Calculated properties

compound & case & theory & remark & energy relative to AbA BccB stacking [meV per unit cell] & spacing of the atomic planes bounding the van der Waals gap [Å] \\
\hline
bilayer of GaSe-type Ga2SSe (S-Ga-Ga-Se from the bottom) on H-MoTe2 in AbA CaaC stacking & sites lettered from the bottom, anions in capitals, strained to a common lattice & optB86b-vdW & not checked against measurements; sensitive to the choice of valence shells & 12.54 & 3.346 \\